- FeIrLi2O4 in R-3m, rhombohedral: MACE-MPA-0 (machine-learned potential) (remark: without LO-TO splitting) highest Γ-point phonon frequency 541 1/cm
- GeO4Pb in Cmmm, orthorhombic: DFT-PBE (remark: without LO-TO splitting) highest Γ-point phonon frequency 672 1/cm
- AlCu2InO4 in P-3m1, trigonal: PBE+D3(BJ) (remark: without LO-TO splitting) highest Γ-point phonon frequency 740 1/cm
- As2HgO6 in P-31m, trigonal: PET-OMat-S (machine-learned potential) (remark: without LO-TO splitting) highest Γ-point phonon frequency 690 1/cm